Simulation summary

* Ir(110) contact to Bi2O3(10-1): r2SCAN+rVV10 with HSE06 band edges (remark: this method failed a lab check: a barrier's change between two metals on one substrate) hole injection barrier 1.67 eV
* Zr0.8Sm0.2O1.38N0.35–4H-SiC interface: r2SCAN with hybrid band edges (remark: a learned potential made the glass; 4f levels left out) barrier height for holes going from 4H-SiC to Zr0.8Sm0.2O1.38N0.35 1.225 eV
* crystalline AlTi on amorphous HfSiO4 with 4.5 O/nm² between them: r2SCAN with HSE06 band edges (remark: a learned potential made the glass; doubtful) hole injection barrier 4.662 eV
* crystalline MoZrC2 on amorphous HfSiO4: r2SCAN with HSE06 band edges (remark: a learned potential made the glass; doubtful) hole injection barrier 4.383 eV
* crystalline Mo3TaC4/HfSiO4 interface, with 4.5 O/nm² at the interface: r2SCAN with HSE06 band edges (remark: a learned potential made the glass; doubtful) hole injection barrier 3.926 eV
* largely disordered Pt3Zr/ZrO2 interface, with 2 O/nm² at the interface: r2SCAN with HSE06 band edges (remark: a learned potential made the glass; doubtful) hole injection barrier 3.376 eV
* Ca2Ta2O7–4H-SiC interface: r2SCAN with hybrid band edges (remark: a learned potential made the glass) barrier height for holes going from 4H-SiC to Ca2Ta2O7 2.942 eV
* crystalline Hf3WN4/ZrO2 interface: r2SCAN with HSE06 band edges (remark: a learned potential made the glass; doubtful) hole injection barrier 3.581 eV
* Al0.5Ba0.5O0.76N0.33–GaN interface: r2SCAN with hybrid band edges (remark: a learned potential made the glass) barrier height for holes going from GaN to Al0.5Ba0.5O0.76N0.33 -0.79 eV
* crystalline Al3V/ZrO2 interface, with 4.5 O/nm² at the interface: r2SCAN with HSE06 band edges (remark: a learned potential made the glass; doubtful) hole injection barrier 4.16 eV
* crystalline TaN on amorphous ZrO2 with 2 O/nm² between them: r2SCAN with HSE06 band edges (remark: a learned potential made the glass; doubtful) hole injection barrier 3.334 eV
* In3Ta/HfO2 interface: r2SCAN with HSE06 band edges (remark: a learned potential made the glass; doubtful) hole injection barrier 3.906 eV
* crystalline MoZrC2/HfO2 interface, with 4.5 O/nm² at the interface: r2SCAN with HSE06 band edges (remark: a learned potential made the glass; doubtful) hole injection barrier 3.988 eV
* Cu3Co/SiO2 interface: r2SCAN with HSE06 band edges (remark: a learned potential made the glass; doubtful) hole injection barrier 5.098 eV
* crystalline WC/ZrO2 interface: r2SCAN with HSE06 band edges (remark: a learned potential made the glass; doubtful) hole injection barrier 3.866 eV
* Zr0.8Ga0.2O1.9–GaN interface: r2SCAN with hybrid band edges (remark: a learned potential made the glass) barrier height for holes going from GaN to Zr0.8Ga0.2O1.9 1.121 eV